DFT results

We ran r2SCAN on r2SCAN+rVV10 geometries on an O atom (in C10H24N3O3W; bonded to H and O; accepting 2 H bonds from O, donating an H bond to O) of the adsorbed product of the step O-W(NtBu)2(NMe2)* + O3 → O-W(NtBu)2(NMeCH2-OOOH)* (earlier: W(NtBu)2(NMe2)2 binds at O-H and loses NMe2 as HNMe2) on OH-terminated α-cristobalite SiO₂(101) bearing 4.9 single Si–OH groups per square nanometer (at a coverage of 0.61/nm²) (remark: the product may have lower forms) and found that its O Bader charge (ground state) is -0.70 e.

We ran r2SCAN+rVV10 on rev-vdW-DF2 geometries on an ordered monolayer of the phosphonic acid C12H24F3O3P (R-PO(OH)2 → RPO3H* + H*, R = 12,12,12-trifluorododecyl, H* on a surface anion) on bare anatase TiO2(101) (remark: not checked against measurements; a small difference, which magnifies errors) and found that its ΔE_rxn per additional molecule for a coverage change from 2.58 to 3.45 nm⁻² (exothermic if negative) is -2.9 eV.